Relaxed structures from a DFT study of Cu on Ga's site at the P core of the 30° Shockley partial in GaP (F-43m)

They can include metastable forms and reference structures, such as a clean host or a free molecule. Learned potentials proposed many of the starting structures, and made any amorphous part.

The defect in the dipole's cell (CuGa287P288, charge -2), relaxed in r2SCAN:
576
Lattice="20.6184 -18.908 0.9328 19.5518 18.908 -0.8187 0 0 15.4207" pbc="T T T"
P 12.014 9.044 -0.348
Ga 27.621 9.839 -0.274
P 16.524 5.887 -0.181
Ga 25.436 6.675 -0.196
P 18.736 9.029 -0.158
P 25.411 9.031 -0.199
Ga 14.257 9.821 -0.228
Ga 20.962 9.813 -0.15
P 14.286 12.19 -0.199
Ga 23.278 3.529 -0.093
P 23.219 5.888 -0.145
Ga 18.751 6.667 -0.146
P 20.968 12.173 -0.115
Ga 16.528 12.97 -0.126
Ga 23.191 12.961 -0.142
P 23.215 15.318 -0.067
Ga 21.168 0.381 0.043
P 16.593 15.332 -0.042
Ga 18.837 16.133 -0.016
P 12.407 -0.43 0.055
Ga 14.551 0.36 0.057
Ga 25.825 -2.746 0.228
Ga 12.501 -2.742 0.288
P 30.426 -3.447 0.388
Ga 10.318 -6.03 0.453
Ga 30.409 -5.835 0.479
P 10.356 -3.727 0.461
P 8.072 -6.733 0.573
Ga 5.871 -2.785 0.69
Ga 32.695 -2.7 0.826
P 5.897 -0.415 0.837
Ga 3.762 0.42 0.939
P 39.645 -0.406 1.062
Ga 37.443 0.396 1.119
P 32.869 -0.354 1.229
P 4.063 2.771 1.157
Ga 6.346 3.53 1.21
P 6.389 5.899 1.319
Ga 33.164 3.607 1.441
P 33.2 5.955 1.477
Ga 8.648 6.657 1.488
P 9.21 -0.6 1.612
P 10.98 2.68 1.602
P 30.952 2.888 1.609
P 13.155 5.883 1.648
Ga 28.757 6.734 1.611
P 28.743 9.078 1.633
Ga 10.894 9.857 1.554
Ga 13.198 3.51 1.708
P 26.558 5.903 1.723
Ga 15.389 6.668 1.73
P 15.383 9.036 1.713
Ga 24.299 9.814 1.737
P 17.713 2.742 1.831
P 24.402 2.747 1.838
Ga 19.932 3.524 1.845
Ga 26.611 3.541 1.776
P 19.879 5.885 1.789
Ga 22.101 6.669 1.782
P 22.077 9.028 1.773
Ga 17.617 9.816 1.767
P 17.636 12.18 1.803
P 24.296 12.169 1.768
Ga 19.867 12.968 1.823
P 28.887 -0.389 1.882
Ga 11.33 0.343 1.946
Ga 24.53 0.388 1.935
P 19.919 15.33 1.905
Ga 22.149 16.13 1.887
P 15.648 -0.403 2.028
P 22.32 -0.404 1.971
Ga 17.847 0.385 1.991
P 18.012 -16.143 2.121
Ga 20.238 -15.346 2.089
P 20.231 -3.544 2.105
Ga 15.768 -2.756 2.136
Ga 22.453 -2.761 2.108
P 20.299 -12.984 2.164
Ga 15.864 -12.179 2.221
Ga 22.534 -12.201 2.174
P 15.868 -9.825 2.244
P 22.552 -9.837 2.202
Ga 24.79 -9.056 2.244
Ga 18.088 -9.042 2.202
P 18.066 -6.686 2.186
P 24.779 -6.691 2.219
Ga 20.288 -5.902 2.171
P 13.571 -3.568 2.222
P 26.973 -3.535 2.197
Ga 29.204 -2.708 2.238
Ga 30.94 0.63 2.241
Ga 13.614 -5.914 2.266
Ga 27.015 -5.897 2.288
Ga 9.198 -2.869 2.307
P 29.279 -9.864 2.39
Ga 11.418 -9.065 2.373
P 11.404 -6.721 2.4
P 31.533 -6.666 2.441
Ga 6.961 -5.953 2.514
P 6.98 -3.608 2.566
Ga 7.238 0.373 2.631
Ga 33.785 -5.912 2.65
P 33.839 -3.548 2.735
Ga 36.105 -2.777 2.827
P 2.728 -0.409 2.87
Ga 0.535 0.402 2.924
P 36.339 -0.417 3.029
Ga 34.146 0.365 3.126
P 7.502 2.703 3.135
P 34.248 2.756 3.326
Ga 32.097 6.726 3.426
Ga 9.793 3.429 3.455
Ga 29.884 3.699 3.548
P 9.774 5.829 3.452
P 29.857 6.021 3.54
P 12.014 9.04 3.508
Ga 12.012 6.653 3.551
Ga 14.255 9.823 3.629
Ga 27.633 9.84 3.579
P 14.342 2.734 3.69
P 27.725 2.759 3.697
Ga 16.575 3.518 3.741
P 16.522 5.883 3.676
P 23.226 5.891 3.708
Ga 18.752 6.666 3.71
Ga 25.443 6.684 3.656
P 18.738 9.03 3.697
P 25.416 9.041 3.655
Ga 20.966 9.817 3.705
P 14.277 12.194 3.659
P 20.981 12.18 3.738
Ga 16.52 12.969 3.733
Ga 23.207 12.971 3.712
Ga 27.8 0.376 3.825
P 21.07 2.743 3.782
Ga 23.282 3.53 3.76
P 16.576 15.332 3.824
P 23.261 15.335 3.784
Ga 18.816 16.13 3.845
P 19.005 -0.403 3.909
P 25.604 -0.403 3.902
Ga 14.464 0.378 3.923
Ga 21.206 0.385 3.891
P 21.334 -16.138 4.013
Ga 23.579 -15.344 4.022
Ga 19.111 -2.76 4.026
P 12.224 -0.422 4.027
Ga 16.905 -15.348 4.065
P 16.963 -12.984 4.132
P 23.644 -12.982 4.106
Ga 19.187 -12.196 4.1
P 19.2 -9.834 4.127
Ga 21.429 -9.05 4.126
P 21.411 -6.689 4.107
Ga 16.953 -5.905 4.117
Ga 23.643 -5.909 4.131
P 16.903 -3.551 4.056
P 23.587 -3.55 4.059
Ga 12.444 -2.768 4.135
Ga 25.815 -2.754 4.091
Ga 25.892 -12.206 4.167
P 25.918 -9.835 4.187
Ga 14.761 -9.049 4.186
P 14.74 -6.701 4.176
P 28.171 -6.665 4.242
P 30.441 -3.443 4.238
P 12.546 -9.842 4.268
Ga 28.163 -9.047 4.29
Ga 10.265 -5.891 4.317
Ga 30.413 -5.833 4.331
P 10.223 -3.509 4.331
P 8.063 -6.717 4.429
Ga 5.944 -2.787 4.538
P 6.189 -0.42 4.639
Ga 32.731 -2.732 4.668
Ga 31.009 0.626 4.722
Ga 3.949 0.393 4.756
P 39.578 -0.408 4.938
Ga 37.38 0.399 5.004
P 4.094 2.759 5.002
P 33.06 -0.411 5.074
Ga 6.361 3.523 5.059
P 6.398 5.895 5.163
Ga 33.185 3.612 5.277
P 33.208 5.958 5.334
Ga 8.652 6.653 5.343
P 30.988 2.872 5.426
Ga 10.895 9.858 5.409
P 10.941 2.668 5.499
P 13.147 5.869 5.512
Ga 28.753 6.741 5.491
P 28.742 9.083 5.497
Ga 13.191 3.493 5.59
Ga 26.602 3.546 5.612
P 19.882 5.886 5.644
P 26.554 5.907 5.579
Ga 15.387 6.66 5.589
Ga 22.104 6.668 5.635
P 15.38 9.029 5.567
P 22.077 9.027 5.628
Ga 17.617 9.812 5.621
Ga 24.298 9.81 5.593
P 24.291 12.165 5.629
P 29.064 -0.339 5.727
P 17.724 2.744 5.687
P 24.396 2.748 5.694
Ga 19.943 3.526 5.7
P 17.639 12.177 5.655
Ga 19.871 12.968 5.673
P 19.927 15.33 5.749
Ga 22.157 16.136 5.728
P 15.671 -0.407 5.826
P 22.302 -0.406 5.843
Ga 17.871 0.386 5.81
Ga 24.502 0.388 5.817
Ga 20.227 -15.343 5.949
P 17.998 -16.141 5.981
P 20.294 -12.981 6.021
Ga 22.528 -12.193 6.032
P 18.067 -6.687 6.048
Ga 20.289 -5.904 6.03
P 13.576 -3.569 6.044
P 20.231 -3.546 5.968
P 26.994 -3.516 6.049
Ga 15.778 -2.763 5.972
Ga 22.451 -2.763 5.968
Ga 11.188 0.355 6.034
Ga 15.871 -12.179 6.076
P 15.871 -9.827 6.105
P 22.552 -9.83 6.058
Ga 18.091 -9.043 6.061
Ga 24.791 -9.048 6.102
P 24.786 -6.682 6.074
Ga 13.62 -5.922 6.104
Ga 27.024 -5.883 6.141
Ga 29.233 -2.676 6.086
P 29.281 -9.867 6.241
Ga 11.42 -9.072 6.197
P 11.408 -6.728 6.194
P 31.53 -6.665 6.298
Ga 6.956 -5.965 6.382
Ga 9.168 -2.884 6.383
Ga 33.781 -5.91 6.516
P 6.955 -3.621 6.461
P 33.826 -3.544 6.614
Ga 36.088 -2.766 6.694
P 2.768 -0.401 6.657
Ga 0.567 0.402 6.728
Ga 7.092 0.404 6.693
P 36.268 -0.402 6.927
Ga 34.058 0.422 7.049
P 7.469 2.736 7.014
P 9.166 -0.595 7.071
P 34.236 2.787 7.193
P 9.766 5.842 7.313
Ga 32.089 6.733 7.28
Ga 9.776 3.449 7.362
Ga 29.892 3.595 7.383
P 29.873 5.953 7.386
Ga 12.009 6.658 7.415
P 12.014 9.043 7.363
Ga 27.622 9.836 7.437
P 27.707 2.776 7.542
P 16.529 5.892 7.533
Ga 25.437 6.675 7.515
P 25.411 9.031 7.512
Ga 14.258 9.82 7.485
P 14.286 12.189 7.511
Ga 27.877 0.422 7.62
P 14.368 2.736 7.552
P 21.066 2.741 7.642
Ga 16.588 3.531 7.597
Ga 23.281 3.53 7.618
P 23.22 5.888 7.565
Ga 18.758 6.67 7.565
P 18.738 9.032 7.553
Ga 20.965 9.815 7.56
P 20.971 12.175 7.595
Ga 16.528 12.969 7.584
Ga 23.193 12.962 7.57
P 23.217 15.321 7.643
P 25.665 -0.391 7.731
P 16.593 15.331 7.669
Ga 18.836 16.133 7.695
P 12.469 -0.442 7.844
P 18.965 -0.4 7.772
Ga 14.625 0.386 7.764
Ga 21.175 0.382 7.754
P 21.344 -16.139 7.858
Ga 16.904 -15.344 7.929
Ga 23.588 -15.347 7.868
P 16.885 -3.545 7.914
P 23.597 -3.543 7.913
Ga 19.098 -2.757 7.881
Ga 25.826 -2.745 7.939
P 16.963 -12.981 7.992
P 23.648 -12.984 7.953
Ga 19.187 -12.194 7.959
Ga 25.897 -12.215 8.019
P 19.204 -9.833 7.985
P 25.919 -9.841 8.039
Ga 14.75 -9.046 8.04
Ga 21.432 -9.048 7.983
P 14.725 -6.694 8.033
P 21.417 -6.687 7.964
Ga 16.941 -5.901 7.973
Ga 23.648 -5.904 7.986
Ga 12.503 -2.803 7.992
P 12.527 -9.821 8.126
Ga 28.162 -9.049 8.143
P 28.168 -6.668 8.095
P 30.426 -3.446 8.097
Ga 10.322 -6.049 8.168
Ga 30.408 -5.835 8.188
P 10.35 -3.738 8.178
P 8.073 -6.734 8.286
Ga 5.874 -2.785 8.407
Ga 32.694 -2.7 8.536
P 5.919 -0.41 8.548
Ga 3.772 0.421 8.646
P 39.645 -0.407 8.773
Ga 37.442 0.396 8.83
P 32.868 -0.354 8.94
P 4.067 2.772 8.868
Ga 6.348 3.533 8.943
P 6.391 5.903 9.029
Ga 33.164 3.607 9.152
P 33.2 5.955 9.189
Ga 8.648 6.663 9.21
P 9.237 -0.596 9.335
P 10.981 2.682 9.345
P 30.952 2.889 9.32
Ga 28.758 6.735 9.322
P 28.744 9.079 9.345
Ga 10.895 9.859 9.266
Ga 13.203 3.514 9.447
P 13.157 5.886 9.365
P 26.558 5.904 9.434
Ga 15.392 6.67 9.447
P 15.384 9.037 9.425
Ga 24.3 9.815 9.449
P 24.403 2.748 9.549
Ga 26.611 3.542 9.487
P 19.881 5.887 9.501
Ga 22.103 6.67 9.493
P 22.079 9.03 9.484
Ga 17.618 9.818 9.479
P 17.637 12.182 9.514
P 24.298 12.171 9.479
Ga 19.869 12.969 9.534
P 28.887 -0.389 9.593
Ga 24.53 0.388 9.647
P 17.717 2.745 9.55
Ga 19.937 3.526 9.558
P 19.921 15.331 9.615
Ga 22.151 16.131 9.6
P 15.647 -0.397 9.748
P 22.32 -0.403 9.684
Ga 11.355 0.346 9.749
Ga 17.849 0.387 9.699
P 18.012 -16.143 9.832
Ga 20.238 -15.346 9.801
P 20.232 -3.544 9.818
Ga 15.768 -2.753 9.841
Ga 22.453 -2.76 9.82
P 20.299 -12.984 9.875
Ga 15.865 -12.179 9.933
Ga 22.534 -12.2 9.887
P 22.552 -9.836 9.913
Ga 18.089 -9.041 9.914
P 18.066 -6.685 9.899
P 24.779 -6.691 9.93
Ga 20.288 -5.901 9.882
P 13.571 -3.563 9.937
P 26.973 -3.534 9.908
Ga 29.205 -2.708 9.949
P 15.868 -9.825 9.957
Ga 24.79 -9.056 9.957
Ga 13.614 -5.911 9.972
Ga 27.015 -5.897 9.998
Ga 9.206 -2.877 10.041
Ga 30.94 0.63 9.952
P 29.279 -9.86 10.096
Ga 11.419 -9.062 10.086
P 11.405 -6.717 10.118
P 31.533 -6.664 10.15
Ga 6.963 -5.952 10.229
P 6.982 -3.605 10.279
Ga 33.786 -5.911 10.361
P 33.84 -3.547 10.445
Ga 7.24 0.394 10.358
Ga 36.106 -2.777 10.537
P 2.738 -0.408 10.579
Ga 0.542 0.402 10.631
P 36.338 -0.417 10.739
Ga 34.146 0.365 10.836
P 7.524 2.716 10.848
P 34.249 2.756 11.037
Ga 32.096 6.729 11.137
P 9.774 5.841 11.156
P 12.015 9.047 11.218
Ga 9.835 3.439 11.25
Ga 29.884 3.7 11.259
P 29.857 6.022 11.251
Ga 12.009 6.661 11.271
Ga 14.256 9.827 11.341
Ga 27.634 9.846 11.29
P 14.337 2.733 11.413
P 27.725 2.759 11.407
P 16.522 5.885 11.389
P 23.227 5.891 11.419
Ga 18.751 6.667 11.421
Ga 25.444 6.685 11.367
P 18.739 9.031 11.408
P 25.418 9.042 11.366
Ga 20.966 9.818 11.416
P 14.279 12.197 11.369
P 20.981 12.181 11.449
Ga 16.521 12.971 11.444
Ga 23.208 12.972 11.425
Ga 27.799 0.376 11.536
P 21.069 2.744 11.495
Ga 16.56 3.518 11.456
Ga 23.281 3.531 11.471
P 16.577 15.333 11.534
P 23.263 15.335 11.495
P 18.996 -0.401 11.622
P 25.604 -0.403 11.614
Ga 14.404 0.363 11.636
Ga 21.199 0.385 11.601
Ga 18.818 16.13 11.555
P 21.336 -16.138 11.722
Ga 23.58 -15.346 11.736
Ga 19.104 -2.757 11.736
Ga 16.905 -15.347 11.776
P 16.963 -12.983 11.844
P 23.646 -12.982 11.816
Ga 19.187 -12.195 11.811
P 19.2 -9.833 11.839
Ga 21.429 -9.049 11.837
P 21.411 -6.689 11.819
Ga 16.948 -5.898 11.827
Ga 23.642 -5.909 11.843
P 16.895 -3.545 11.768
P 23.586 -3.549 11.77
Ga 25.815 -2.755 11.802
Ga 12.44 -2.692 11.838
P 12.188 -0.372 11.819
Ga 25.895 -12.207 11.883
P 25.919 -9.836 11.897
Ga 14.758 -9.041 11.896
P 14.735 -6.692 11.888
P 30.441 -3.442 11.948
P 12.546 -9.839 11.981
Ga 28.164 -9.046 12.001
P 28.172 -6.665 11.951
Ga 10.264 -5.864 12.034
Ga 30.414 -5.832 12.042
P 8.067 -6.712 12.142
P 10.228 -3.486 12.062
Ga 5.948 -2.785 12.258
Ga 32.732 -2.732 12.379
P 6.197 -0.422 12.356
Ga 31.009 0.626 12.433
Ga 3.96 0.393 12.468
P 39.581 -0.408 12.645
Ga 37.383 0.399 12.713
P 4.096 2.758 12.712
P 33.06 -0.41 12.784
Ga 6.367 3.512 12.777
P 6.403 5.89 12.873
Ga 33.185 3.612 12.988
P 33.208 5.959 13.044
P 30.988 2.872 13.136
Ga 8.658 6.657 13.054
Ga 10.895 9.86 13.12
P 10.929 2.572 13.188
P 13.147 5.868 13.219
Ga 28.753 6.743 13.202
P 28.742 9.085 13.207
Ga 13.107 3.476 13.288
Ga 26.602 3.546 13.323
P 26.554 5.907 13.289
Ga 15.377 6.662 13.299
Ga 22.102 6.667 13.346
P 15.382 9.032 13.277
P 22.076 9.026 13.339
Ga 17.616 9.815 13.332
Ga 24.297 9.81 13.304
P 24.291 12.163 13.34
P 29.064 -0.339 13.438
P 17.717 2.743 13.398
P 24.395 2.748 13.405
Ga 19.934 3.524 13.411
P 19.88 5.885 13.354
P 17.64 12.178 13.365
Ga 19.871 12.969 13.384
Ga 22.158 16.136 13.439
P 15.648 -0.4 13.54
Ga 17.845 0.384 13.521
Ga 24.498 0.388 13.527
P 19.928 15.331 13.459
P 22.298 -0.406 13.553
P 17.999 -16.141 13.691
Ga 20.228 -15.343 13.659
P 20.295 -12.981 13.731
Ga 22.529 -12.193 13.742
Ga 20.285 -5.902 13.74
P 20.226 -3.545 13.678
Ga 15.757 -2.751 13.681
Ga 22.447 -2.762 13.678
Cu 11.124 0.333 13.742
Ga 15.87 -12.175 13.787
P 15.869 -9.822 13.816
P 22.553 -9.83 13.768
Ga 18.089 -9.039 13.772
Ga 24.792 -9.049 13.813
P 18.063 -6.683 13.758
P 24.786 -6.683 13.785
Ga 13.612 -5.895 13.812
P 13.558 -3.55 13.751
P 26.995 -3.517 13.76
Ga 29.233 -2.676 13.797
Ga 11.418 -9.062 13.906
P 11.407 -6.72 13.904
Ga 27.025 -5.885 13.852
P 29.281 -9.863 13.951
P 31.531 -6.663 14.008
Ga 6.953 -5.958 14.093
Ga 9.161 -2.806 14.116
Ga 33.781 -5.908 14.226
P 6.962 -3.621 14.174
P 33.827 -3.543 14.324
Ga 36.089 -2.765 14.404
P 2.768 -0.401 14.366
Ga 0.567 0.402 14.437
Ga 7.128 0.365 14.422
P 36.269 -0.401 14.636
P 7.468 2.72 14.723
P 9.222 -0.538 14.76
Ga 34.059 0.422 14.759
P 34.236 2.787 14.903
Ga 9.791 3.433 14.991
P 9.764 5.84 15.021
Ga 32.088 6.734 14.99
Ga 29.892 3.596 15.093
P 29.873 5.954 15.096
Ga 12.002 6.658 15.111
P 14.347 2.723 15.241
Ga 27.877 0.422 15.329
P 27.707 2.776 15.252
Ga 16.559 3.521 15.3
P 25.664 -0.392 15.44
P 21.063 2.741 15.351
P 18.958 -0.4 15.481
P 21.343 -16.139 15.567
Ga 16.905 -15.343 15.638
Ga 23.589 -15.349 15.576
P 16.877 -3.541 15.622
P 23.596 -3.543 15.622
Ga 19.089 -2.756 15.592
P 16.963 -12.981 15.701
P 23.649 -12.985 15.662
Ga 19.187 -12.194 15.668
Ga 25.9 -12.217 15.725
P 19.203 -9.832 15.693
P 25.92 -9.843 15.749
Ga 14.747 -9.039 15.75
Ga 21.432 -9.048 15.693
P 14.72 -6.686 15.741
P 21.416 -6.687 15.673
Ga 16.936 -5.896 15.683
Ga 23.647 -5.904 15.696
P 12.526 -9.82 15.834
P 28.169 -6.669 15.807
Ga 28.163 -9.051 15.854
